Computed values

At the PBEsol level, AuInTe2 [No. 156] shows a N(E) within ~0.2 eV of EF of 0.234 states/eV per atom. According to PBE, Pt3Se4Te2 [No. 12] has a N(E) within ~0.2 eV of EF of 0.275 states/eV per atom. According to PBE, HfTi2N3 [P-3m1] has a N(E) within ~0.2 eV of EF of 0.375 states/eV per atom. At the PBEsol level, Heusler TaRu2Al(110) (6.5 Å thick layer) shows a N(E) within ~0.2 eV of EF of 0.765 states/eV per atom. At the LDA level, a (100) thin film of FeCoNi (approximately 12 Å in thickness, {0001}-oriented in the parent hexagonal frame, manganese in place of the outermost cobalt) (remark: doubtful) shows a N(E) within ~0.2 eV of EF of 1.489 states/eV per atom, a degree of spin polarisation around EF of -7.87 % and a maximum spin magnetic moment on a single atom of 1.327 μ_B. According to r2SCAN, the (0001) face of Tl (elemental thallium) [No. 194] (13.9 Å thick layer) has a N(E) within ~0.2 eV of EF of 0.496 states/eV per atom. According to PBE, TiMo(010) [No. 65] (7.0 Å thick layer) has a N(E) within ~0.2 eV of EF of 1.286 states/eV per atom. At the PBEsol level, a (111) film of CoSi2 (about 9 Å thick, with Cu for the outermost Si) shows a N(E) within ~0.2 eV of EF of 0.359 states/eV per atom. At the PBEsol level, Ni3Al4(001) [No. 12] (13.6 Å thick layer) (remark: doubtful) shows a N(E) within ~0.2 eV of EF of 0.503 states/eV per atom. According to LDA, MnZn(110) [No. 221] (6.2 Å thick layer) has a N(E) within ~0.2 eV of EF of 0.937 states/eV per atom, a degree of spin polarisation around EF of -51.98 % and a maximum spin magnetic moment on a single atom of 3.162 μ_B. At the LDA level, the (100) surface of B19 WIr [Pmma] (11.1 Å film) shows a N(E) within ~0.2 eV of EF of 0.724 states/eV per atom. At the PBEsol level, Fe5Co2Ni3(110) [No. 10] (6.4 Å thick layer) shows a N(E) within ~0.2 eV of EF of 1.019 states/eV per atom, a degree of spin polarisation around EF of -61.03 % and a maximum spin magnetic moment on a single atom of 2.855 μ_B.